DFT results

With GGA-PBEsol, we obtain for Cr3Si in Fm-3m, No. 225 a softest optical mode frequency at q = 0 (negative if unstable) of 186.1 cm⁻¹.
Calculations on Cd3Pb2STe4 in R3m, No. 160 with GW (G0W0 from r2SCAN) yield a calculated direct band gap of 1.994 eV.
Calculations on ZrPtPb in F-43m with GGA-PBEsol (remark: without LO-TO splitting) yield a top zone-centre optical mode of 175 cm⁻¹.
With HSE06+BSE, we obtain for TlF in P4/nmm, No. 129 a n_BSE(589 nm) of 2.593. In the lab, TlF (Pbcm) shows a refractive index of 2.055 (at 589 nm).
Calculations on AlCu2BS4 in I-4, No. 82 (+1.6% biaxial strain parallel to (001)) with r²SCAN yield a softest optical mode frequency at q = 0 (negative if unstable) of 86.11 cm⁻¹.
With GGA-PBEsol, we obtain for CaK2H3F in Immm, No. 71 an average electron effective mass of 0.74 m0.
Calculations on Ru2FeNb9 in C2/m, No. 12 with PET-OMat-S (machine-learned potential) yield a B_0 of 193 GPa.
With WC, we obtain for SrMg2O3 in Immm a ΔE_f of -2.83 eV atom⁻¹.